monoclinic ZrO$_2$, N$_\text{O}$–N$_\text{O}$ pair, charge +1, spin 1/2, on the O site with 3 Zr at a mean 2.09 Å and the O site with 3 Zr at a mean 2.09 Å, about C1 symmetry, nucleus: Zr with 6 O at 2.06 to 2.29 Å and 1 N at 2.21 Å, 2.21 Å from the atom with the most spin by hybrid DFT (HSE06) (remark: the isotropic part is numerically unsure by about 3 MHz; the isotropic part lacks core polarization) -> a$_{iso}$(⁹¹Zr) 4.83 MHz